We ran DFT-LDA on RbBeSb in P-6m2 (on the lattice of KBeSb) and found that its calculated smallest direct gap is 1.167 eV.

When NiWO4 in P2/c (+1% biaxial strain in the (001) plane) is calculated with SevenNet-0 (machine-learned potential) (remark: not the ground state), the lowest zone-center optical phonon frequency (negative if imaginary) is 91.63 cm⁻¹.

We ran HSE06 hybrid DFT on HfGeSe4 in I41/a (uniaxial strain ∥ [100]: -1.2%) and found that its average volume per atom is 22.5 A^3/atom.

When In2SbAsS6 in Pmn21 is calculated with DFT (PBEsol) (remark: doubtful), the mean electronic dielectric constant ε∞ is 9.722 and the orientationally averaged refractive index in the long-wavelength limit is 3.118.